Computed values

[EAM (force field)] TaWMo2 (Cmmm): bulk modulus = 260 GPa
[PBEsol+SOC] MnS2 (manganese disulfide) (R-3m): density of states within about 0.2 eV of the Fermi level = 0.286 states/eV per atom, largest spin moment on one atom = 2.884 μB, largest orbital moment on one atom, in size = 0.001 μB [experiment: MnS2 (pyrite, Pa-3): ordered moment = 5 μB (for Mn)]
[r²SCAN] Mg2SnS3O (Cm): energy of formation = -1.28 eV per atom
[GGA-PBEsol] AlNbO4 (F-43m): shear modulus (Hill average) = 20.51 GPa, Young's modulus (Hill average) = 57.47 GPa, elastic constant C11 = 113.9 GPa, elastic constant C12 = 87.66 GPa, elastic constant C44 = 27.68 GPa
[BEEF-vdW] SrAgZnAl2 (Imm2): density of states within about 0.2 eV of the Fermi level = 0.524 states/eV per atom
[LDA] In2Ga3As5 (Imm2): calculated band gap = 0.00 eV [experiment: Ga0.6In0.4As (alloy, F-43m): band gap = 0.9 eV (polycrystal, direct, n-type, extrapolated to 0 K, optical absorption)]
[PBEsol+DMFT] TiZr2 (P6/mmm): largest lasting moment of a d shell in the paramagnet = 0.250 μB, largest instantaneous moment of a d shell = 1.615 μB, mass enhancement of the quasiparticles = 1.173
[r²SCAN] W3Fe (Fm-3m) (remark: not the ground state): density = 16.84 g/cm³, mean distance to the nearest neighbour = 2.689 Å, lattice constant a = 6.210 Å, mean distance from the Fe site to its 8 nearest neighbours = 2.689 Å
[r²SCAN] FeBe3 (P4/mmm) (remark: not the ground state): density of states within about 0.4 eV of the Fermi level = 0.343 states/eV per atom, largest spin moment on one atom = 1.698 μB
[LDA] MgZnSe2 (Pmn21): hole mass (harmonic mean over directions) = 0.346 m_e, energy of mixing from MgSe and ZnSe in the P42/mnm structure = 17.61 meV/atom
[r²SCAN] cubic perovskite BaNbO3 (Pm-3m) (remark: without LO-TO splitting): top optical phonon = 523 cm⁻¹
[PET-OMAD-S (machine-learned potential)] Cd2MgSeTe2 (Imm2): energy of formation = -0.61 eV per atom